First-principles data

| crystal | space group | case | theory | result | observed |
|---|---|---|---|---|---|
| monoclinic K₂Fe₂O₃ | P2₁/c | - | r2SCAN+U | calculated density 3.69 g/cm^3; energy relative to competing phases 129 meV atom⁻¹ | - |
| triclinic RhTaMoO₇ | P-1 | - | r2SCAN+rVV10 | calculated density 7.24 g/cm^3; energy relative to competing phases 20 meV atom⁻¹; E_coh 6.17 eV per atom | - |
| monoclinic HfNbNi₂ | P2₁/m | - | r2SCAN | calculated density 10.62 g/cm^3; energy relative to competing phases 72 meV atom⁻¹; E_coh 5.83 eV per atom; density of states at the Fermi level 0.82 per eV per atom | - |
| K5SiN3 | P-1 | - | r2SCAN | calculated density 1.38 g/cm^3; energy relative to competing phases 29 meV atom⁻¹; E_coh 2.99 eV per atom; density of states at the Fermi level 0.22 per eV per atom | - |
| tetragonal BeZnGe₂As₄ | I-42m | - | r2SCAN | calculated density 5.12 g/cm^3; energy relative to competing phases 15 meV atom⁻¹; E_coh 3.29 eV per atom | - |
| monoclinic Pd₆Sc₅Te₁₈ | C2/m | non-spin-polarized | r2SCAN+rVV10 | calculated density 6.79 g/cm^3; E_coh 3.97 eV per atom; density of states at the Fermi level 0.601 per eV per atom | - |
| LaMgNiN3 | Pmmn | - | r2SCAN | calculated density 5.36 g/cm^3; energy relative to competing phases 292 meV atom⁻¹; E_coh 4.60 eV per atom; density of states at the Fermi level 0.40 per eV per atom | - |
| W3Be4B4 | Immm | - | r2SCAN | calculated density 10.73 g/cm^3; energy relative to competing phases 87 meV atom⁻¹; E_coh 6.02 eV per atom; density of states at the Fermi level 0.13 per eV per atom | - |
| triclinic YMn₂Co | P-1 | - | r2SCAN | calculated density 6.07 g/cm^3; energy relative to competing phases 44 meV atom⁻¹; E_coh 3.95 eV per atom; density of states at the Fermi level 0.35 per eV per atom | - |
| cubic ordered Sc₀.₇₅Al₀.₂₅N | I-43m | - | r2SCAN | calculated density 4.25 g/cm^3; energy relative to competing phases 130 meV atom⁻¹; E_coh 6.27 eV per atom | - |
| monoclinic CaAlO₂ | P2₁/c | - | r2SCAN | calculated density 2.65 g/cm^3; energy relative to competing phases 113 meV atom⁻¹; E_coh 5.75 eV per atom | - |
| monoclinic Cu₂RuS₃ | Pc | - | r2SCAN+rVV10 | calculated density 6.15 g/cm^3; energy relative to competing phases 79 meV atom⁻¹; E_coh 4.43 eV per atom | - |
| monoclinic hafnium(IV) nitride | C2/m | non-spin-polarized | r2SCAN | calculated density 10.69 g/cm^3; E_coh 7.34 eV per atom | Hf3N4 (cubic (c-Hf3N4), I-43d): density = 13.06 g/cm³ |
| tetragonal Ca₄P₂Te | I-42d | - | r2SCAN+rVV10 | calculated density 3.26 g/cm^3; energy relative to competing phases -6 meV atom⁻¹; E_coh 4.14 eV per atom | - |
| orthorhombic MnPdPt | Pmm2 | - | r2SCAN | calculated density 13.31 g/cm^3; E_coh 4.85 eV per atom; density of states at the Fermi level 0.429 per eV per atom | - |
| hexagonal Mo₃BN₅ | P6₃/mmc | - | r2SCAN | calculated density 6.45 g/cm^3; energy relative to competing phases 412 meV atom⁻¹; E_coh 5.56 eV per atom; density of states at the Fermi level 0.39 per eV per atom | - |
| CaSnTa2O8 | C2/c | no spin | r2SCAN+rVV10 | calculated density 7.32 g/cm^3; E_coh 6.68 eV per atom | - |
| CrVF7 | Imma | - | r2SCAN+U+rVV10 | calculated density 3.31 g/cm^3; energy relative to competing phases 16 meV atom⁻¹ | - |
| orthorhombic Ni₃Mo₇O₂₀ | Cmmm | - | r2SCAN+U | calculated density 5.86 g/cm^3; energy relative to competing phases 20 meV atom⁻¹ | - |
| FeOsO4 | P21212 | - | r2SCAN | calculated density 8.22 g/cm^3; E_coh 5.39 eV per atom | - |
| triclinic Cu₂Zr₂O₅ | P-1 | - | r2SCAN | calculated density 6.20 g/cm^3; energy relative to competing phases 72 meV atom⁻¹; density of states at the Fermi level 0.07 per eV per atom | - |
| hexagonal V₂MoSe₆ | P6₃/mmc | - | vdW-DF-cx | calculated density 6.28 g/cm^3; density of states at the Fermi level 0.29 per eV per atom | - |
| tetragonal BiSbOSeS | P4/nmm | - | r2SCAN+rVV10 | calculated density 6.86 g/cm^3; energy relative to competing phases 122 meV atom⁻¹; E_coh 3.41 eV per atom | - |
| orthorhombic MoGa₂B | Cmmm | - | r2SCAN | calculated density 7.46 g/cm^3; energy relative to competing phases 162 meV atom⁻¹; E_coh 4.49 eV per atom; density of states at the Fermi level 0.30 per eV per atom | - |
| orthorhombic Sc₂Si₂N₄Se | Pmn2₁ | - | r2SCAN+rVV10 | calculated density 3.93 g/cm^3; energy relative to competing phases 223 meV atom⁻¹; E_coh 5.95 eV per atom | - |
| monoclinic V₂OS₃ | P2₁/m | - | r2SCAN+rVV10 | calculated density 3.52 g/cm^3; energy relative to competing phases 95 meV atom⁻¹; E_coh 5.04 eV per atom; density of states at the Fermi level 0.16 per eV per atom | - |
| rhombohedral Th₃P₂N₂ | R-3m | - | r2SCAN | calculated density 8.45 g/cm^3; energy relative to competing phases 84 meV atom⁻¹; E_coh 6.65 eV per atom | - |
| monoclinic Ni₃Mo₈N₁₂ | C2/m | - | r2SCAN | calculated density 7.56 g/cm^3; energy relative to competing phases 45 meV atom⁻¹; E_coh 5.48 eV per atom; density of states at the Fermi level 0.29 per eV per atom | - |
| monoclinic RhZn₃Sb₃ | Pm | non-spin-polarized | r2SCAN+rVV10 | calculated density 7.54 g/cm^3; E_coh 2.90 eV per atom; density of states at the Fermi level 0.328 per eV per atom | - |
| triclinic RuV₂O₅ | P-1 | - | r2SCAN+U | calculated density 5.81 g/cm^3; energy relative to competing phases 18 meV atom⁻¹ | - |
| orthorhombic Mn₂RhCu₄ | Cmmm | - | r2SCAN | calculated density 8.80 g/cm^3; energy relative to competing phases 53 meV atom⁻¹; E_coh 4.06 eV per atom; density of states at the Fermi level 0.33 per eV per atom | - |
| tetragonal Mn₄CoAu | P4₂/mmc | - | r2SCAN | calculated density 9.13 g/cm^3; energy relative to competing phases 93 meV atom⁻¹; E_coh 3.70 eV per atom; density of states at the Fermi level 0.43 per eV per atom | - |